Computed values

Q: What does r²SCAN+rVV10 give for Ca3Cu2Sn2P4 [P-3m1, no. 164]?
A: The λ at the reflectance dip is 400 nm and the reflectance at the dip is 44 %.

Task: estimate the r²SCAN+U shifted to the HSE06 gap result for NaUO2F2 [P21/c, no. 14].
Answer: photon energy hν at the 1 per micron onset of direct absorption 4.10 eV, theoretical absorption onset relative to the band gap 0.17 eV, photon energy hν at the 10 per micron onset of direct absorption 5.23 eV, coefficient of direct absorption for 589 nm light 0.00 per μm and ideal solar cell efficiency for a 0.5 μm thick absorber with direct absorption only 0.0 %

Q: What does r²SCAN+rVV10 give for CsRbZnBr4 [P21/m, no. 11]?
A: The E_f is -1.7 eV per atom.

Q: What does r²SCAN+rVV10 give for Li2CuIBr2 [Cmc21, no. 36]?
A: The minimum Cu–Br interatomic distance is 2.48 Å, the minimum Li–Br interatomic distance is 2.51 Å and the minimum Cu–I interatomic distance is 2.57 Å.

Task: estimate the r²SCAN result for HfTiPd4Al2 [P-6m2, no. 187].
Answer: CIE 1976 lightness 76, CIELAB red-green coordinate a* 4, yellowness (b*) 5 and C*_ab 6

Q: What does r²SCAN give for Sr2PbGe2 [Cmmm, no. 65]?
A: The avg. Im ε_inter for λ from 800 to 2500 nm is 18.

Task: estimate the r²SCAN result for Li3TcO4 [Pmmn, no. 59].
Answer: electron effective mass along the a axis 1.0 m₀, electron effective mass m_e* along the b direction 8.0 m₀ and m_e*[001] 37 m₀

Task: estimate the r²SCAN result for La3AlSn2 [Pnma, no. 62].
Answer: avg. Bader vol. (La) 27.8 Å^3, avg. Bader vol. (Al) 22.0 Å^3 and avg. Bader vol. (Sn) 41.3 Å^3

Task: estimate the r²SCAN+rVV10 result for AgPb2PaS5 [Cmc21, no. 36].
Answer: DOS effective mass m_d* of the conduction band 11 m₀, electron effective density of states (Nc) at 300 K 9.5e+20 cm^-3, gap to the next-higher conduction band 0.00 eV, m_h* 1.7 m₀, valence-band density-of-states effective mass 2.7 m₀ and hole effective density of states (Nv) at 300 K 1.1e+20 cm^-3

Q: What does HSE give for RuOF [P42/m]?
A: The max. abs. magnetic moment per Ru atom (within atomic spheres) is 0.51 Bohr magnetons and the max. abs. magnetic moment per O atom (within atomic spheres) is 0.11 Bohr magnetons.

Task: estimate the r²SCAN+U result for NiCo2SiO4 [Cm, no. 8].
Answer: DOS effective mass m_d* of the conduction band 0.35 m₀, electron effective density of states (Nc) at 300 K 5.2e+18 cm^-3, energy offset of the next same-spin conduction band 3.88 eV, exchange splitting between the conduction band minima of the two spin channels 0.89 eV, m_h* 3.2 m₀ and valence-band density-of-states effective mass 3.2 m₀

Q: What does r²SCAN give for Zr3CBi [Cmcm, no. 63]?
A: The electronic density of states N(E_F) with SO coupling is 0.45 per eV per atom.

Q: What does r²SCAN+rVV10 give for La2S3 [P21/m]?
A: The electron effective mass m_e* along the b direction is 0.55 m₀, the conduction-band effective mass at 3° from the normal to the (001) plane is 0.93 m₀ and the electron effective mass at 3° from the a axis is 1.8 m₀.

Task: estimate the r²SCAN result for YbYAl6(BO3)8 [R32, no. 155].
Answer: magnetic moment 0.0 Bohr magnetons per atom

Q: What does r²SCAN give for NiRu3P8 [P2/m, no. 10]?
A: The avg. Bader vol. (Ni) is 10.3 Å^3, the avg. Bader vol. (Ru) is 14.1 Å^3 and the avg. Bader vol. (P) is 15.0 Å^3.

Q: What does r²SCAN give for CrFe3 [Immm]?
A: The avg. Im ε_inter for λ from 800 to 2500 nm is 40.